With transition-state theory on HSE06-D3(BJ)//r²SCAN+rVV10, we obtain for the reaction MoCl5 → MoCl4* + Cl* at a full inhibitor layer of (dimethylamino)dimethyl(3,3,3-trifluoropropyl)silane (bound by SiMe2(C2H4CF3)(NMe2) + H* → SiC5H10F3* + C2H7N; 1.8 per nm²) on amorphous Al2O3 surface with an OH density of 7.2 nm⁻² (cell footprint 1.11 nm², gas pressure set to 10 Pa) (remark: not checked against measurements; a product has no bond to the surface, and might desorb; a surface atom is drawn up, over an unknown barrier; an unconfirmed saddle; one patch of a glass that a learned potential made; other bonds change too; the slab has a lower form; with estimated vibrations) a lg(k_rev/s⁻¹), T = 400 °C of -1.4.